Simulation summary

When a defect pair of an interstitial F atom and an interstitial H atom in monoclinic HfO2 (#14) (charge -1, spin 1/2, about C1 symmetry, nucleus: Hf with 7 O at 2.07 to 2.25 Å, 3.19 Å from the atom with the most spin) is calculated with DD-PBE0 on HSE06 geometries (remark: hardly checked against measurements for such a metal; this charge is never the stable one; the orbital term is left out, and may be large; the isotropic part lacks core polarization), the Hf-177 isotropic HFCC is -18.2 MHz and the axial hyperfine constant b of hafnium-177 with A∥ = a + 2b is 5.73 MHz.